LaCl₃ (lanthanum chloride), (0001) thin film, thickness ≈ 9 Å
functional: rev-vdW-DF2
VBM depth below vacuum: 7.31 eV

bcc molybdenum, substitutional Pt atom, 1 of 32 replaced
functional: DFT-PBEsol
a: 3.127 Å
⟨d⟩ from the doped site to its 8 NNs: 2.771 Å
per-atom volume change ΔV/V0: -0.073 %

zinc-blende GaP (F-43m), (110) surface, 21.1 Å film
functional: PBE+D3
computed energy gap: 1.06 eV
measured: bulk GaP (zinc blende, F-43m): band gap = 2.26 eV (indirect)

InAlP₂ (No. 26), neutral Al-on-In antisite defect, 32-atom supercell, referenced to the pure elements
functional: PET-OMAD-S (machine-learned potential)
E_f: -0.67 eV

palladosilicide (palladium silicide), (101̄0) face, 22.4 Å slab
functional: revPBE
density of states N(E) averaged over approximately EF ± 0.2 eV: 0.226 states/eV per atom

ScAlN2 (P4/mmm), (110) surface, 6.5 Å film
functional: DFT-PBE
VBM depth below vacuum: 3.63 eV

ZrNCl (R-3m)
functional: DFT-r2SCAN
me*: 0.81 m_0

SnSi7C8 (P3m1), In substituting for Si (site 5 of 7), 14.3% In
functional: rSCAN
remark: doubtful
M_tot per cell: 0.295 μB
maximum local spin moment: 0.158 μB

Sr2Ca2Sb2O (Imm2)
functional: DFT-PBEsol
a: 4.732 Å
unit cell dimension b: 4.827 Å
cell length c: 16.84 Å

ScInAl2N4 (P3m1), (11-20) surface, 6.6 Å film
functional: B3LYP
electron affinity: 2.68 eV

HfSnS₄ (No. 164), neutral Hf vacancy, calculated in a cell of 24 atoms
functional: PBE+D3(BJ)
avg. 1NN radial relaxation around the defect (+ outward, − inward): -0.082 Å
maximum displacement of a host atom from its unrelaxed position: 0.779 Å

FeSe (iron selenide), (101̄0) thin film, thickness ~10 Å, Te replacing the outermost Se atoms
functional: DFT-PBEsol
density of states N(E) averaged over approximately EF ± 0.2 eV: 1.147 states/eV per atom
near-EF spin polarization: -41.79 %
maximum local spin moment: 1.928 μB